{"formula": "wurtzite GaN", "sg": "P63mc", "case": "Mg on Ga's site next to Zn on Ga's site, charge -1, spin 1/2, about C1 symmetry, nucleus: Ga with 4 N at 1.94 to 1.96 Å, 4.86 Å from the atom with the most spin", "xc": "r²SCAN on HSE06 geometries", "e²qQ/h for ⁶⁹Ga [MHz]": -4.05, "spin-up minus spin-down electron count in the atom's Voronoi cell [electrons]": 0.004}
{"formula": "beta-Ga2O3", "sg": "C2/m", "case": "Be on Ga's site next to S on O's site, charge 0, spin 1/2, on the Ga site with 4 O at a mean 1.84 Å and the O site with 3 Ga at a mean 1.91 Å, about Cs symmetry, nucleus: Ga with 5 O at 1.93 to 2.11 Å and 1 S at 2.32 Å, 2.32 Å from the atom with the most spin, mean of 2 alike", "xc": "HSE06", "remark": "this charge is never the stable one", "e²qQ/h for ⁶⁹Ga [MHz]": -7.87, "quadrupolar asymmetry parameter ηQ": 0.87, "spin-up minus spin-down electron count in the atom's Voronoi cell [electrons]": -0.002, "integrated s spin density inside the atomic PAW sphere [electrons]": -0.003, "Np↑ − Np↓ in the atom's PAW sphere [electrons]": -0.004, "integrated d spin density inside the atomic PAW sphere [electrons]": 0.001}